DFT results

Nb4Ru8Li3In (Pm-3m) / r2SCAN / volume: 14.6 Å³/atom
Hg3Te2S (C2) / PET-OMAD-S+D3(BJ) (machine-learned potential) / volume: 25.6 Å³/atom
AgNbTaS4 (P3m1, No. 156) / rVV10 / volume: 19.4 Å³/atom
Ni3AuBi8 (R-3) / r2SCAN / volume: 24.4 Å³/atom